DFT results

Compound	Space group	System	Method	Remark	Result
Ga2S2Te	I41md	+1.5% uniaxial strain along [100]	r²SCAN	-	energy relative to the unstrained cell 1.104 meV/atom; uniaxial stress, positive in tension 0.904 GPa
BaMg₂AgZn	I4mm	-	r²SCAN	-	density of states within about 0.2 eV of the Fermi level 0.685 states/eV per atom; Drude plasma energy (mean over directions) 4.959 eV; Drude plasma energy (in the basal plane) 5.118 eV; Drude plasma energy (along c) 4.624 eV; resistivity times mean free path, ρλ (mean over directions) 13.39 10⁻¹⁶ Ω m²; resistivity times mean free path, ρλ (in the basal plane) 12.35 10⁻¹⁶ Ω m²
LuIn2Al	P4/mmm	-	HSE	-	bulk modulus 64 GPa
RbNaMg₂Sb₂	P4mm	-	SG4	doubtful	static permittivity 15
InGa₃Al₂P₆	P3m1	-	rSCAN	-	calculated smallest direct gap 1.401 eV
CsNa₂H₃	Immm	-	GGA-PBEsol	-	mean electron mass 0.50 m_e
Pt₂CuAl₂	P3m1	-	r2SCAN+rVV10	-	density of states within about 0.2 eV of the Fermi level 0.441 states/eV per atom; Drude plasma energy (mean over directions) 6.313 eV; Drude plasma energy (in the basal plane) 7.025 eV; Drude plasma energy (along c) 4.569 eV; resistivity times mean free path, ρλ (mean over directions) 9.739 10⁻¹⁶ Ω m²; resistivity times mean free path, ρλ (in the basal plane) 8.216 10⁻¹⁶ Ω m²
Cs₂BaCa₂Se₄	C2/m	-	r²SCAN	-	highest zone-centre vibration of the computed cell 261.8 cm⁻¹
Na₃HCl₂	P3̄m1	-	r2SCAN+rVV10	doubtful	hole mass (harmonic mean over directions) 2.269 m_e
WMoN₂	Amm2	-	r2SCAN+D3(BJ)+SOC	-	density of states within about 0.2 eV of the Fermi level 0.520 states/eV per atom
Pb₄CdS₅	R3̄m	-	HSE	-	lowest optical phonon at the zone centre (negative if imaginary) 31.51 cm⁻¹
BaAlGaTe₄	P4̄2m	-	DFT-LDA	-	energy of formation -0.8 eV/atom